Within LDA, ZnAlAsS in R3m (remark: doubtful: it includes the strain energy of another functional's geometry) is found to have a formation energy of -0.7 eV/atom.
Within MS-B86bl, tetragonal Sr2PBr in No. 141 is found to have a formation energy of -1.6 eV/atom.
Within r2SCAN+SOC, trigonal ordered InP0.75As0.25 in No. 156 is found to have a formation energy of -0.4 eV/atom.
Within PET-MAD-S 1.6 (machine-learned potential), orthorhombic AgRb2F3 in No. 71 is found to have a formation energy of -2.3 eV/atom.
Within r2SCAN-L, monoclinic Ca3Ba3SeS5 in No. 8 is found to have a formation energy of -2.3 eV/atom.
orthorhombic Y2Ga2BN5 in No. 44 was studied in PBEsol, where its formation energy equals -0.6 eV/atom.
Cs2SrZn2Se2S2 in C2/m was studied in PET-OMAD-S+D3(BJ) (machine-learned potential), where its formation energy equals -1.3 eV/atom.
orthorhombic BiInCdMg in No. 47 was studied in HSE06, where its formation energy equals -0.1 eV/atom.
Within LAK, tetragonal AlAuSc2 in No. 123 (remark: doubtful: it includes the strain energy of another functional's geometry) is found to have a formation energy of -0.6 eV/atom.
Within GAM, tetragonal ordered Cd0.4Zn0.6Te in No. 119 is found to have a formation energy of -0.3 eV/atom.
trigonal NbMoZrN3 in No. 156 was studied in optB88-vdW (remark: doubtful: it includes the strain energy of another functional's geometry), where its formation energy equals -1.1 eV/atom.
orthorhombic GaTi5 in No. 65 was studied in r²SCAN, where its formation energy equals -0.2 eV/atom.
Within rev-vdW-DF2, rhombohedral ordered Ga0.4Al0.6P in No. 160 (remark: doubtful: it includes the strain energy of another functional's geometry) is found to have a formation energy of -0.6 eV/atom.
orthorhombic CuNb2 in No. 69 was studied in HSE06, where its formation energy equals 0.1 eV/atom.
trigonal ZrCu2P2 in No. 164 was studied in PET-OMat-S (machine-learned potential), where its formation energy equals -0.7 eV/atom.
AgInGa4Te2S2Se4 in P2 was studied in optB88-vdW, where its formation energy equals -0.5 eV/atom.
tetragonal Pt2NbCd in No. 123 was studied in PBEsol, where its formation energy equals -0.6 eV/atom.
trigonal AlSbSiS in No. 156 was studied in PET-MAD-S 1.6+D3(BJ) (machine-learned potential), where its formation energy equals -0.4 eV/atom.
RhAlCu6 in P4/mmm was studied in MS2 (remark: doubtful: it includes the strain energy of another functional's geometry), where its formation energy equals -0.1 eV/atom.
La3In2Ge in P-3m1 was studied in MACE-MPA-0 (machine-learned potential), where its formation energy equals -0.6 eV/atom.
Within optB86b-vdW, tetragonal PbHgCu2Te4 in No. 121 (remark: doubtful: it includes the strain energy of another functional's geometry) is found to have a formation energy of 0.0 eV/atom.
monoclinic AlCdAuTe3 in No. 8 was studied in r²SCAN, where its formation energy equals -0.4 eV/atom.
Within HSE06, orthorhombic TiTaSi in No. 63 (remark: doubtful: it includes the strain energy of another functional's geometry) is found to have a formation energy of -0.6 eV/atom.
Within r²SCAN, tetragonal GaCuV2 in No. 123 is found to have a formation energy of -0.2 eV/atom.